Computed values

* alpha-mercuric iodide, atomically thin sheet, number of layers: 5: r2SCAN+D3(BJ) mean nearest-neighbor separation 2.827 angstrom, thickness between the outermost atoms 28.80 angstrom, mean layer spacing 6.313 angstrom
* PbLi2Sn [Fm-3m, no. 225], (110)-oriented surface, 5.0 Å thick layer: DFT-PBE calculated band gap Eg 0.00 eV
* TiAsI [P3m1, no. 156], atomically thin sheet, number of layers: 2: rev-vdW-DF2 cleavage energy 0.45 J/m^2
* Cd4HgTe5 [Cm, no. 8], substitutional Sb on the Cd site (site 4 of 4), on 1 of 12 sublattice sites: DFT-PBE (remark: doubtful: the moment doesn't fit the electron count, so bands are partly filled on this k-mesh) total spin moment per cell 0.556 μB, largest on-site spin moment 0.123 μB
* Ta4Nb2CN2 [P1]: RPBE N(E) within ~0.4 eV of EF 0.324 states/eV per atom
* FeB-type titanium monosilicide, (100)-oriented surface, 6.5 Å thick layer: DFT-PBE (remark: doubtful) WF 2.97 eV
* RuIr [P-3m1, no. 164], (10-10)-oriented surface, 9.4 Å thick layer: DFT-r2SCAN N(E) within ~0.2 eV of EF 1.251 states/eV per atom
* CsKH2F4 [I422]: GW (G₀W₀@PBEsol) calculated band gap Eg 10.31 eV
* PdNiGeSi [Pmn2_1, no. 31], (010)-oriented surface, 11.5 Å thick layer: DFT-r2SCAN (remark: doubtful: it includes the strain energy of another functional's geometry) surface energy 1.47 J/m^2
* MoGe2 [Pnma], (010) surface, 3.5 Å film: DFT-PBE surface energy 1.60 J/m^2
* InTe [I4/mcm], (101) surface, 10.8 Å film: DFT-PBEsol mean nearest-neighbor separation 2.876 angstrom, film thickness t from the outermost nuclear positions 9.014 angstrom, minimum nearest-neighbour distance 2.669 angstrom
* Be2B, (111) film, about 11 Å thick: DFT-PBE calculated band gap Eg 0.00 eV
* D022 TaPd3 [I4/mmm], (100) surface, 5.9 Å film: r2SCAN+rVV10 (remark: doubtful: it includes the strain energy of another functional's geometry) surface energy 2.66 J/m^2
* CsRbIn2Te4 [C2], As substituting for Te (site 2 of 2), 1 in 16: DFT-PBE (remark: doubtful: it includes the strain energy of another functional's geometry) substitutional energy 1.67 eV
* HfZr3Nb2C3N3 [Pm, no. 6]: DFT-PBE volume 12.0 Å3/atom
* Hf3ZrS5Se3 [Pm, no. 6], atomically thin sheet, 1L nanosheet: r2SCAN+D3(BJ) electron affinity (EA) 5.16 eV
* Al6SbP2As3 [P31m, no. 157], (10-10)-oriented surface, 18.1 Å thick layer: HSE06@PBE VBM depth below vacuum 5.67 eV
* Ga3Al5N8 [P3m1, no. 156], substitutional Pb on the Ga site (site 2 of 3), Pb doping level: 16.7%: DFT-PBEsol lattice parameter a 3.160 angstrom, cell length c 20.70 angstrom, average nearest-neighbor distance at the 4-coordinate dopant site 2.269 angstrom, volume change per atom 3.567 %
* Pd2GeSi [P2_1/m, no. 11], (001)-oriented surface, 18.9 Å thick layer: DFT-PBE mean nearest-neighbor separation 2.469 angstrom, film thickness t from the outermost nuclear positions 17.92 angstrom, minimum nearest-neighbour distance 2.414 angstrom
* InGaNAs [P3m1, no. 156], (11-20)-oriented surface, 3.6 Å thick layer: DFT-PBEsol surface energy -0.01 J/m^2
* Ti2CN [P4/mmm, no. 123], substitutional Sn on the Ti site (next to 2 C and 4 N), on 1 of 16 sublattice sites: DFT-PBEsol N(E) within ~0.4 eV of EF 0.292 states/eV per atom
* Cs2ClI [R-3m, no. 166], neutral I antisite on the Cl site, 28-atom host supercell: DFT (LDA) average outward relaxation of the first-neighbor shell around the defect 0.227 angstrom, maximum host-atom displacement 0.250 angstrom
* Hf4NbC3N2 [Imm2, no. 44], (010)-oriented surface, 6.8 Å thick layer: DFT-r2SCAN (remark: doubtful) N(E) within ~0.2 eV of EF 0.212 states/eV per atom
* InGaSe2 [P3m1, no. 156], atomically thin sheet, number of layers: 4: DFT (LDA) (remark: doubtful) VBM depth below vacuum 5.67 eV
* hafnium titanate [I-4m2, no. 119], (100)-oriented surface, 5.8 Å thick layer: DFT-PBE calculated smallest direct gap 2.880 eV
* hcp germanium [P6_3/mmc, no. 194], (0001)-oriented surface, 5.0 Å thick layer: DFT-PBEsol N(E) within ~0.2 eV of EF 0.270 states/eV per atom
* cubic cadmium sulfide [F-43m, no. 216], substitutional N on the S site, on 1 of 16 sublattice sites: DFT-PBE (remark: doubtful) substitutional energy 3.87 eV
* AuCu3-type YIn3 [Pm-3m]: DFT-r2SCAN N(E) within ~0.2 eV of EF 0.442 states/eV per atom
* γ-magnesium orthosilicate, substitutional Cu on the Mg site, on 1 of 16 sublattice sites: DFT-r2SCAN total spin moment per cell 1 μB, largest on-site spin moment 0.654 μB
* aluminum arsenide, film with its surfaces parallel to the (110) planes, roughly 12 Å in thickness, outermost As sites occupied by P: DFT-r2SCAN electron affinity (EA) 4.26 eV
* SnSi2CGe2 [P3m1, no. 156]: DFT (LDA) (remark: doubtful) modulus of rigidity (Hill average) 55.26 GPa, isotropic Young's modulus in the Voigt–Reuss–Hill (VRH) scheme 139.5 GPa, c11 173.2 GPa, c12 72.06 GPa, c13 43.11 GPa, c33 217.9 GPa
* rocksalt lanthanum monoselenide, neutral C at an interstitial site, 32-atom simulation cell, Se-rich chemical potentials: PBE+D3 (remark: doubtful: it includes the strain energy of another functional's geometry) formation energy 1.75 eV